Computed values

Compound	Space group	Functional	Result
Sn₄PtRh₃Ca₂	No. 115	r2SCAN meta-GGA	hyperbolic spectral bandwidth Δ(ħω) 0.00 eV; ⟨ε2^inter⟩ (800–2500 nm) 41
MgGaAlS4	I-4	r2SCAN meta-GGA	mean Mg Bader volume 6.4 Å3; mean Ga Bader volume 12.5 Å3; mean Al Bader volume 5.2 Å3; mean S Bader volume 32.7 Å3